a (11-20)-oriented rhombohedral Au2In2SnBi surface (R3m, no. 160) (t_film = 9.3 Å) was studied in hybrid DFT (HSE06), where its DOS within ~0.2 eV of EF equals 0.427 states/eV per atom.
Within HISS, a (11-20)-oriented hexagonal ZrFeSb surface (P63mc, no. 186) (t_film = 10.8 Å) is found to have a net magnetic moment μ of 0.76 μB/atom.
Rh at the Ca position (RhCa) in scheelite-type CaMoO4 (I41/a, no. 88) (site fraction 1/8) was studied in r2SCAN+rVV10, where its total spin magnetic moment of the cell equals 3 μB and its largest atomic spin magnetic moment equals 2.347 μB.
monoclinic HfTaSnSe6 (Cm, no. 8) was studied in r2SCAN+D3(BJ), where its volume per atom equals 24.9 Å³ per atom.
A neutral Mg-on-Sn antisite (site 1 of 2) in MgSn2ZnO4 (Pm) (32-atom cell, from the pure elements) was studied in HSE06+D3(BJ) (remark: doubtful: it includes the strain energy of another functional's geometry), where its formation enthalpy equals -2.40 eV.
Within DFT (r2SCAN), Pb substituting for Mg (site 1 of 2) in Mg2La (P63/mmc) (1 in 24) is found to have a lattice parameter a of 6.229 Å, a c of 10.11 Å, a doped-site bond distance d_avg, averaged over the 6 nearest neighbours of 3.164 Å and a change in average atomic volume of -0.229 %.
HfZrIrNi (F-43m) was studied in DFT (r2SCAN), where its DOS within ~0.4 eV of EF equals 0.810 states/eV per atom.
A sheet of hexagonal NiCl2 (P63mc, no. 186) (layer count 2) was studied in r2SCAN+rVV10, where its ionization potential (IP) equals 7.26 eV.
Within DFT-PBEsol, a neutral Si-site vacancy (VSi) in tetragonal Pt5AlSi (P4/mmm, no. 123) (28-site supercell) is found to have a DOS within ~0.4 eV of EF of 0.645 states/eV per atom.
Within DFT (r2SCAN), tetragonal Nb5IrRh4 (P4/mmm, no. 123) is found to have a calculated band gap of 0.00 eV.
A neutral W-site vacancy (VW) in tetragonal Ta3W2Fe (P4/mmm, no. 123) (24-site supercell) was studied in DFT (r2SCAN), where its DOS within ~0.4 eV of EF equals 0.753 states/eV per atom, its DOS spin polarization near EF equals 10.24 %, its total spin magnetic moment of the cell equals 3.424 μB and its largest atomic spin magnetic moment equals 1.853 μB.
A neutral In-site vacancy (VIn) in orthorhombic ordered Sc0.25In0.25Al0.5N (Pmm2, no. 25) (32-site supercell) was studied in GAM (remark: doubtful: the moment doesn't fit the electron count, so bands are partly filled on this k-mesh), where its total spin magnetic moment of the cell equals 1.852 μB and its largest atomic spin magnetic moment equals 0.151 μB.